Computed values

Calculations on tetragonal Ni2PdPt3 in P4/mmm with r²SCAN yield a CIE L* of 87, an a* of 1, a CIELAB b* of 3 and a C* of 3.